DFT results

TiO2 (space group P6_222) by PBE -> C33 104.1 GPa, C44 9.86 GPa, Poisson's ratio νH in the Hill approximation 0.413, speed of sound (longitudinal, polycrystalline) 6.610 km/s, shear sound speed (polycrystalline) 2.547 km/s, Debye temperature from elastic wave velocities 315.9 K [measured: TiO2 (phase not stated): Poisson's ratio 0.28 (polycrystal, 298 K), longitudinal speed of sound 9.15 km/s (298 K); TiO2 (rutile, P42/mnm): transverse speed of sound 5.076 km/s (single crystal, 298 K, Hill average from single-crystal constants, Brillouin scattering), Debye temperature 760 K]
SrCdO2 (space group R-3m), on the lattice of SrCaO2 by PBE -> C33 153.0 GPa, C44 20.32 GPa, Poisson's ratio νH in the Hill approximation 0.396, speed of sound (longitudinal, polycrystalline) 4.317 km/s, shear sound speed (polycrystalline) 1.791 km/s, Debye temperature from elastic wave velocities 239.0 K
YScInN3 (space group P3m1) by PBEsol -> C33 343.5 GPa, C44 89.28 GPa, Poisson's ratio νH in the Hill approximation 0.260, speed of sound (longitudinal, polycrystalline) 7.174 km/s, shear sound speed (polycrystalline) 4.086 km/s, Debye temperature from elastic wave velocities 580.1 K
Mg5ZnS6 (space group P4/mmm) by PBEsol -> C33 154.7 GPa, C44 54.15 GPa
GaBP2 (space group R3m) by LDA -> C33 293.9 GPa, C44 76.27 GPa
BaSnO2Se (space group P4/mmm) by PBE -> C33 132.1 GPa, C44 27.57 GPa, Poisson's ratio νH in the Hill approximation 0.246, speed of sound (longitudinal, polycrystalline) 4.747 km/s, shear sound speed (polycrystalline) 2.755 km/s, Debye temperature from elastic wave velocities 335.3 K
BaPbZr2O6 (space group P4/mmm) by PBEsol -> C33 326.8 GPa, C44 70.08 GPa, Poisson's ratio νH in the Hill approximation 0.277, speed of sound (longitudinal, polycrystalline) 6.284 km/s, shear sound speed (polycrystalline) 3.492 km/s, Debye temperature from elastic wave velocities 475.6 K
Cd3S2Te (space group I-4m2) by PBE -> C33 55.94 GPa, C44 20.67 GPa, Poisson's ratio νH in the Hill approximation 0.349, speed of sound (longitudinal, polycrystalline) 3.640 km/s, shear sound speed (polycrystalline) 1.752 km/s, Debye temperature from elastic wave velocities 190.5 K
PbSnS3 (space group R3m) by LDA -> C33 39.82 GPa, C44 16.77 GPa
wurtzite SiC, started as wurtzite by PBEsol+D3(BJ) -> C33 556.2 GPa, C44 150.0 GPa, total-energy difference E − E_P63mc 4.20 meV per atom, Poisson's ratio νH in the Hill approximation 0.176, empirical Vickers hardness estimate 27.97 GPa, speed of sound (longitudinal, polycrystalline) 12.09 km/s [measured: SiC (phase not stated): Poisson's ratio 0.17 (single crystal), Knoop hardness 2400 kgf/mm², or 23.54 GPa, longitudinal speed of sound 12200 m/s (ceramic, ultrasonic pulse-echo)]
LiBeP (space group P4/nmm), on the lattice of LiBeAs by PBE+D3(BJ) -> C33 92.53 GPa, C44 37.15 GPa, Poisson's ratio νH in the Hill approximation 0.189, speed of sound (longitudinal, polycrystalline) 7.079 km/s, shear sound speed (polycrystalline) 4.386 km/s, Debye temperature from elastic wave velocities 602.1 K
PbSi2 (space group P3m1) by r2SCAN -> C33 126.2 GPa, C44 34.55 GPa, Poisson's ratio νH in the Hill approximation 0.238, speed of sound (longitudinal, polycrystalline) 4.435 km/s, shear sound speed (polycrystalline) 2.599 km/s, Debye temperature from elastic wave velocities 288.9 K